Calculations on tetragonal LaMgFeAl2 (P4/mmm) with r2SCAN meta-GGA (remark: metallic, and in good metals electrons carry most of the heat) yield a bulk/shear modulus ratio of 1.32, a P-wave velocity V_P of 5.41 km/s, a shear sound velocity of 3.32 km/s, an average sound velocity of 3.67 km/s, a Debye temperature of 396 K and an amorphous limit of the lattice thermal conductivity of 0.88 W/(m K).

Calculations on LaCuI (P-3m1) with r²SCAN+rVV10 yield an occupation n_5d per La atom of 2.1, a La 5d-band center vs. E_F (occupied states) of -2.56 eV, an occupation n_4f per La atom of 0.2, a La 4f-band center vs. E_F (occupied states) of -2.25 eV, an occupation n_3d per Cu atom of 9.7 and a Cu 3d-band center vs. E_F (occupied states) of -3.27 eV.